| Compound | Space group | Method | Electron mobility at 300 K (mean over directions) [cm²/(V s)] | Electron mobility at 300 K (in the basal plane) [cm²/(V s)] | Electron mobility at 300 K (along c) [cm²/(V s)] | Hole mobility at 300 K (mean over directions) [cm²/(V s)] | Hole mobility at 300 K (in the basal plane) [cm²/(V s)] | Hole mobility at 300 K (along c) [cm²/(V s)] |
|---|---|---|---|---|---|---|---|---|
| Mg2SeTe | P3m1 | PBEsol on HSE06 bands + spin-orbit coupling | 291.4 | 290.0 | 294.1 | 34.06 | 49.56 | 3.071 |